TiTa2Ru5Al2 (P4/mmm, #123); r2SCAN+rVV10; DOS near EF (about ±0.4 eV) 0.367 states/eV per atom
BaPdAlSi2 (I-4m2, #119); DFT (r2SCAN); V/N 20.1 Å^3/atom
Mg2GeSiO6 (P21/c); r2SCAN+rVV10; formation energy -2.63 eV per atom
La2PdNiCu (P2_1/m, #11), (110) facet, 14.1 Å thick; DFT (PBEsol); E_surf 1.24 J/m²
Mn4GaC2As (P-6m2, #187), (11-20) facet, 4.4 Å thick; DFT (PBEsol); E_surf 2.09 J/m²
SrScIn, (100)-oriented film, roughly 7 angstroms thick, using the ordered phase's crystallographic axes; DFT (PBEsol); calculated band-gap energy 0.00 eV
PbCd3Se2S2 (Pmm2, #25); hybrid DFT (HSE06); V/N 29.6 Å^3/atom
VNi2Ga (P4/mmm); PET-OMat-S (machine-learned potential) (remark: without LO-TO splitting); highest phonon wavenumber at q = 0 (without LO–TO splitting) 266 cm-1
W3O8 (P2/c, #13); optB88-vdW; DOS near EF (about ±0.4 eV) 0.425 states/eV per atom
Pt2Pd (I4/mmm), (110) surface, 9.8 Å film; DFT (LDA) (remark: doubtful: it includes the strain energy of another functional's geometry); E_surf 2.33 J/m²
MoCuAl4 (P4/mmm, #123); DFT (PBEsol); DOS near EF (about ±0.2 eV) 0.448 states/eV per atom; polycrystalline shear modulus in the Voigt-Reuss-Hill approximation 28.17 GPa; E_Hill 77.70 GPa; C11 118.3 GPa; C12 111.2 GPa; C13 87.22 GPa
Ti3Ir2Pd (P4/mmm, #123), (110) facet, 8.1 Å thick; hybrid DFT (HSE06) (remark: doubtful: it includes the strain energy of another functional's geometry); E_surf 1.99 J/m²
BaPdGe2 (R-3m, #166), (11-20) facet, 4.3 Å thick; r2SCAN+SOC (remark: doubtful: it includes the strain energy of another functional's geometry); E_surf 0.76 J/m²
ScTaAl4 (F-43m), Hf substituting for Sc, 1 in 4; DFT (PBEsol); DOS near EF (about ±0.4 eV) 0.346 states/eV per atom
KBrF4 (I4/mcm), Ba substituting for K, 1 in 4; DFT (r2SCAN); total spin magnetic moment of the cell 1 μB; largest local magnetic moment (spin contribution) 0.192 μB
KTiPSe5 (C2/m, #12); hybrid DFT (HSE06); V/N 29.9 Å^3/atom
Ru2NiCu (P4/mmm), neutral Cu vacancy, 36-atom cell, from the pure elements; MACE-MPA-0 (machine-learned potential); formation energy E_f 1.46 eV
MnFe6Ga (P-6m2, #187), neutral He interstitial defect, 24-atom supercell; DFT (PBEsol) (remark: doubtful); DOS near EF (about ±0.4 eV) 1.006 states/eV per atom; DOS spin polarization near EF 0.56 %; total spin magnetic moment of the cell 18.86 μB; largest local magnetic moment (spin contribution) 2.502 μB
layered antiperovskite Na4OI2; HISS; calculated minimum direct band gap 4.335 eV
La3PAs2 (Immm, #71), (001) facet, 12.9 Å thick; BEEF-vdW; electron work function 3.67 eV
Ga6P5Sb (Cm, #8), (010) facet, 11.7 Å thick; hybrid DFT (HSE06); calculated minimum direct band gap 1.388 eV
Ca2RuIrSn4 (Amm2), Sr substituting for Ca (next to 3 Ir and 10 Sn), 1 in 8; DFT (PBEsol); energy of substitution 0.19 eV
ordered GeSe0.5Te0.5 (Pmc2_1, #26), 2D sheet, layer count 2; r2SCAN+rVV10 (remark: doubtful: the cells may differ in a second way, such as a distortion that only some of them made, so their differences needn't come from the stated change); ionization potential 4.36 eV
YPdGe2 (P2_1/m, #11), Zr incorporated on the Y sublattice, 1/8 substitution; N12 (remark: doubtful: it includes the strain energy of another functional's geometry); energy of substitution 0.79 eV
Rb2Si2Se5 (C2/c, #15), Br incorporated on the Se sublattice (site 2 of 6), 1/20 substitution; DFT (PBEsol); cell length a 15.59 Å; lattice parameter b 16.52 Å; unit-cell parameter c 9.350 Å; average nearest-neighbor distance at the 2-coordinate dopant site 2.737 Å; ΔV_atom/V_atom 0.863 %
Mg3Y3IrAgCu (P3, #143), neutral C interstitial defect, 27-atom supercell; DFT (PBEsol); DOS near EF (about ±0.4 eV) 0.678 states/eV per atom
Pt3CdO6 (Cmmm, #65), Ag incorporated on the Cd sublattice, 1/4 substitution; DFT (r2SCAN) (remark: doubtful: the moment doesn't fit the electron count, so bands are partly filled on this k-mesh); total spin magnetic moment of the cell 0.564 μB; largest local magnetic moment (spin contribution) 0.193 μB
Hf3P (I-4), (100) surface, 10.6 Å film; DFT (r2SCAN); DOS near EF (about ±0.2 eV) 0.719 states/eV per atom
cubic BaFeO3; DFT (LDA); DOS near EF (about ±0.4 eV) 0.278 states/eV per atom; DOS spin polarization near EF -22.85 %; largest local magnetic moment (spin contribution) 2.823 μB
Sr2Zn2As3 (C2/m, #12), Al incorporated on the Zn sublattice (site 1 of 2), 1/12 substitution; AM05 (remark: doubtful: it includes the strain energy of another functional's geometry); energy of substitution 0.08 eV
LiPdH (P4/mmm, #123), neutral O interstitial defect, 48-atom supercell; BEEF-vdW; DOS near EF (about ±0.4 eV) 0.145 states/eV per atom
HoOH (F-43m, #216); DFT (r2SCAN); bulk modulus 136 GPa